DFT results

## KTaO₃(110) [Pm3̄m]/TmN(100) [Fm3̄m] interface
r²SCAN+rVV10 with HSE06 band edges results
remark: 4f levels left out
valence offset (film less substrate): -3.36 eV
conduction offset (film less substrate): -0.86 eV

## Ba₂HfS₄(001) [I4/mmm]/HfZrO₄(001) [P2₁] [ferroelectric hafnia (100)] interface
r²SCAN+rVV10 with HSE06 band edges results
valence offset (film less substrate): 2.09 eV
conduction offset (film less substrate): -2.00 eV

## InP(100) [F4̄3m]/CdS(100) [F4̄3m] interface, coincidence cell 2
r²SCAN+rVV10 with HSE06 band edges results
valence offset (film less substrate): 0.61 eV
experimental value: the interface of InP with CdS: valence band offset = 0.77 eV (InP's edge is the higher, (110) face, crystalline CdS on InP(110), photoemission)

## ZrO₂(001) [P4₂/nmc]/SrCeN₂(101̄4) [R3̄m] interface
r²SCAN+rVV10 with HSE06 band edges results
valence offset (film less substrate): -2.61 eV
conduction offset (film less substrate): 1.11 eV